[r²SCAN+rVV10] Sr2MnSnCl8 [P2/m], 119Sn Mössbauer spectrum: isomer shift against CaSnO3 or SnO2 (Sn) = 4.37 mm/s, quadrupole splitting (Sn) = -0.38 mm/s, field gradient Vzz (Sn) = 4.56 ×10²¹ V/m², field gradient's asymmetry (Sn) = 0.12
[DFT (r2SCAN)] KSnIO6 [P312, No. 149], 119Sn Mössbauer parameters: isomer shift against CaSnO3 or SnO2 (Sn) = 0.16 mm/s, quadrupole splitting (Sn) = -0.58 mm/s, field gradient Vzz (Sn) = 6.98 ×10²¹ V/m², field gradient's asymmetry (Sn) = 0.00
[DFT (r2SCAN)] Li2CuSn2 [I4_1/amd, No. 141], 119Sn Mössbauer parameters: isomer shift against CaSnO3 or SnO2 (Sn) = 1.98 mm/s, quadrupole splitting (Sn) = 1.12 mm/s, field gradient Vzz (Sn) = 11.7 ×10²¹ V/m², field gradient's asymmetry (Sn) = 1
[DFT (r2SCAN)] NiRhSn2 [P-3m1, No. 164], 119Sn Mössbauer parameters: isomer shift against CaSnO3 or SnO2 (Sn) = 1.84 mm/s, quadrupole splitting (Sn) = -0.66 mm/s, field gradient Vzz (Sn) = 7.97 ×10²¹ V/m², field gradient's asymmetry (Sn) = 0.00
[DFT (r2SCAN)] Na3PaSn2S6 [C2/m, No. 12], 119Sn Mössbauer parameters: isomer shift against CaSnO3 or SnO2 (Sn) = 3.98 mm/s, quadrupole splitting (Sn) = -0.03 mm/s, field gradient Vzz (Sn) = 0.29 ×10²¹ V/m², field gradient's asymmetry (Sn) = 0.81
[r²SCAN+rVV10] cubic CsSnCl3 [Pm-3m, No. 221], 119Sn Mössbauer parameters: isomer shift against CaSnO3 or SnO2 (Sn) = 4.19 mm/s, quadrupole splitting (Sn) = 0.00 mm/s
[r²SCAN+rVV10] Ag2SnGeBr6 [R3, No. 146], 119Sn Mössbauer parameters: isomer shift against CaSnO3 or SnO2 (Sn) = 3.99 mm/s, quadrupole splitting (Sn) = 0.38 mm/s, field gradient Vzz (Sn) = -4.64 ×10²¹ V/m², field gradient's asymmetry (Sn) = 0.00
[r²SCAN+rVV10] La6Sn2BiTe3 [C2/m, No. 12], 119Sn Mössbauer parameters: isomer shift against CaSnO3 or SnO2 (Sn) = 1.97 mm/s, quadrupole splitting (Sn) = -0.13 mm/s, field gradient Vzz (Sn) = 1.62 ×10²¹ V/m², field gradient's asymmetry (Sn) = 0.10
[r²SCAN+rVV10] TlSn2Br6 [C2/m, No. 12], 119Sn Mössbauer parameters: isomer shift against CaSnO3 or SnO2 (Sn) = 3.08 mm/s, quadrupole splitting (Sn) = 0.50 mm/s, field gradient Vzz (Sn) = -5.88 ×10²¹ V/m², field gradient's asymmetry (Sn) = 0.39
[DFT (r2SCAN)] Zr2SnN [R-3m, No. 166], 119Sn Mössbauer parameters: isomer shift against CaSnO3 or SnO2 (Sn) = 2.05 mm/s, quadrupole splitting (Sn) = 2.45 mm/s, field gradient Vzz (Sn) = -29.6 ×10²¹ V/m², field gradient's asymmetry (Sn) = 0.00
[DFT (r2SCAN)] CaRhSn [Pnma], 119Sn Mössbauer spectrum: isomer shift against CaSnO3 or SnO2 (Sn) = 1.75 mm/s, quadrupole splitting (Sn) = -0.81 mm/s, field gradient Vzz (Sn) = 8.84 ×10²¹ V/m², field gradient's asymmetry (Sn) = 0.79
[DFT (r2SCAN)] Ti3NbSn2 [P-3m1, No. 164], 119Sn Mössbauer parameters: isomer shift against CaSnO3 or SnO2 (Sn) = 1.58 mm/s, quadrupole splitting (Sn) = -0.31 mm/s, field gradient Vzz (Sn) = 3.79 ×10²¹ V/m², field gradient's asymmetry (Sn) = 0.00
[DFT (r2SCAN)] Fe3SnV2(PO4)6 [P1, No. 1], 119Sn Mössbauer parameters: isomer shift against CaSnO3 or SnO2 (Sn) = -0.22 mm/s, quadrupole splitting (Sn) = -0.18 mm/s, field gradient Vzz (Sn) = 2.09 ×10²¹ V/m², field gradient's asymmetry (Sn) = 0.62
[r²SCAN+rVV10] C12H14Cl2N2Sn [P2_1/c, No. 14], 119Sn Mössbauer parameters: isomer shift against CaSnO3 or SnO2 (Sn) = 1.47 mm/s, quadrupole splitting (Sn) = 4.31 mm/s, field gradient Vzz (Sn) = -52.0 ×10²¹ V/m², field gradient's asymmetry (Sn) = 0.05
[r²SCAN+rVV10] PdSnS4 [C2/m], 119Sn Mössbauer spectrum: isomer shift against CaSnO3 or SnO2 (Sn) = 1.24 mm/s, quadrupole splitting (Sn) = -0.35 mm/s, field gradient Vzz (Sn) = 3.65 ×10²¹ V/m², field gradient's asymmetry (Sn) = 0.95
[DFT (r2SCAN)] LaMg2SnSi [I4mm, No. 107], 119Sn Mössbauer parameters: isomer shift against CaSnO3 or SnO2 (Sn) = 1.90 mm/s, quadrupole splitting (Sn) = -1.39 mm/s, field gradient Vzz (Sn) = 16.8 ×10²¹ V/m², field gradient's asymmetry (Sn) = 0.00
[DFT (r2SCAN)] perovskite MnSnO3 [Pnma, No. 62], 119Sn Mössbauer parameters: isomer shift against CaSnO3 or SnO2 (Sn) = 0.11 mm/s, quadrupole splitting (Sn) = -0.42 mm/s, field gradient Vzz (Sn) = 4.99 ×10²¹ V/m², field gradient's asymmetry (Sn) = 0.22
[DFT (r2SCAN)] NiCu14Sn [Amm2], 119Sn Mössbauer spectrum: isomer shift against CaSnO3 or SnO2 (Sn) = 1.47 mm/s, quadrupole splitting (Sn) = 0.64 mm/s, field gradient Vzz (Sn) = -7.14 ×10²¹ V/m², field gradient's asymmetry (Sn) = 0.74
[DFT (r2SCAN)] K2NpSnO6 [Fm-3m, No. 225], 119Sn Mössbauer parameters: isomer shift against CaSnO3 or SnO2 (Sn) = 0.13 mm/s, quadrupole splitting (Sn) = 0.00 mm/s, field gradient Vzz (Sn) = 0.016 ×10²¹ V/m², field gradient's asymmetry (Sn) = 0.00
[DFT (r2SCAN)] MgAg3Sn2 [Cmcm, No. 63], 119Sn Mössbauer parameters: isomer shift against CaSnO3 or SnO2 (Sn) = 2.36 mm/s, quadrupole splitting (Sn) = 0.82 mm/s, field gradient Vzz (Sn) = -8.65 ×10²¹ V/m², field gradient's asymmetry (Sn) = 0.94
[r²SCAN+rVV10] Cu2MgSnTe4 [I-4], 119Sn Mössbauer spectrum: isomer shift against CaSnO3 or SnO2 (Sn) = 2.07 mm/s, quadrupole splitting (Sn) = -0.02 mm/s, field gradient Vzz (Sn) = 0.28 ×10²¹ V/m², field gradient's asymmetry (Sn) = 0.00
[DFT (r2SCAN)] Sr2Ag3Sn2 [C2/m, No. 12], 119Sn Mössbauer parameters: isomer shift against CaSnO3 or SnO2 (Sn) = 2.04 mm/s, quadrupole splitting (Sn) = 1.66 mm/s, field gradient Vzz (Sn) = 17.4 ×10²¹ V/m², field gradient's asymmetry (Sn) = 0.97
[r²SCAN+rVV10] Na2CeSnBr8 [P2/m, No. 10], 119Sn Mössbauer parameters: isomer shift against CaSnO3 or SnO2 (Sn) = 3.27 mm/s, quadrupole splitting (Sn) = 0.75 mm/s, field gradient Vzz (Sn) = -8.99 ×10²¹ V/m², field gradient's asymmetry (Sn) = 0.19
[r²SCAN+rVV10] Y4SnAsSe2 [P2/m, No. 10], 119Sn Mössbauer parameters: isomer shift against CaSnO3 or SnO2 (Sn) = 1.90 mm/s, quadrupole splitting (Sn) = 0.09 mm/s, field gradient Vzz (Sn) = -1.01 ×10²¹ V/m², field gradient's asymmetry (Sn) = 0.39